Calculated properties

## Ni3La (space group R-3m)
r²SCAN results
reflectivity for light of wavelength 450 nm: 55 %
reflectivity for light of wavelength 550 nm: 58 %
reflectivity for light of wavelength 633 nm: 60 %
reflectivity for light of wavelength 650 nm: 60 %

## Y6AgGa5 (space group Cmmm)
r²SCAN results
reflectivity for light of wavelength 450 nm: 58 %
reflectivity for light of wavelength 550 nm: 58 %
reflectivity for light of wavelength 633 nm: 59 %
reflectivity for light of wavelength 650 nm: 59 %

## Cu5ZrY4 (space group P4/mmm)
r²SCAN results
reflectivity for light of wavelength 450 nm: 36 %
reflectivity for light of wavelength 550 nm: 40 %
reflectivity for light of wavelength 633 nm: 49 %
reflectivity for light of wavelength 650 nm: 51 %

## AlCrRh2 (space group Fm-3m)
r²SCAN results
reflectivity for light of wavelength 450 nm: 52 %
reflectivity for light of wavelength 550 nm: 58 %
reflectivity for light of wavelength 633 nm: 61 %
reflectivity for light of wavelength 650 nm: 61 %

## La6YAl (space group P4/mmm)
r²SCAN results
reflectivity for light of wavelength 450 nm: 70 %
reflectivity for light of wavelength 550 nm: 71 %
reflectivity for light of wavelength 633 nm: 70 %
reflectivity for light of wavelength 650 nm: 70 %

## Zr6MgSb2 (space group P-62m)
r²SCAN results
reflectivity for light of wavelength 450 nm: 45 %
reflectivity for light of wavelength 550 nm: 52 %
reflectivity for light of wavelength 633 nm: 53 %
reflectivity for light of wavelength 650 nm: 54 %

## Ir4Th2LiSi3 (space group P-4m2)
r²SCAN results
reflectivity for light of wavelength 450 nm: 47 %
reflectivity for light of wavelength 550 nm: 46 %
reflectivity for light of wavelength 633 nm: 47 %
reflectivity for light of wavelength 650 nm: 48 %

## Pt7CaSr2B2 (space group R-3m)
r²SCAN results
reflectivity for light of wavelength 450 nm: 48 %
reflectivity for light of wavelength 550 nm: 55 %
reflectivity for light of wavelength 633 nm: 62 %
reflectivity for light of wavelength 650 nm: 63 %

## Sr2MgPd2 (space group Fdd2)
r²SCAN results
reflectivity for light of wavelength 450 nm: 39 %
reflectivity for light of wavelength 550 nm: 60 %
reflectivity for light of wavelength 633 nm: 66 %
reflectivity for light of wavelength 650 nm: 66 %

## GaMnTi2 (space group P4/mmm)
r²SCAN results
reflectivity for light of wavelength 450 nm: 60 %
reflectivity for light of wavelength 550 nm: 57 %
reflectivity for light of wavelength 633 nm: 53 %
reflectivity for light of wavelength 650 nm: 53 %

## Zn2Au5 (space group C2/c)
r²SCAN results
reflectivity for light of wavelength 450 nm: 58 %
reflectivity for light of wavelength 550 nm: 81 %
reflectivity for light of wavelength 633 nm: 86 %
reflectivity for light of wavelength 650 nm: 86 %

## Hf2CP (space group R-3m)
r²SCAN results
reflectivity for light of wavelength 450 nm: 37 %
reflectivity for light of wavelength 550 nm: 40 %
reflectivity for light of wavelength 633 nm: 38 %
reflectivity for light of wavelength 650 nm: 38 %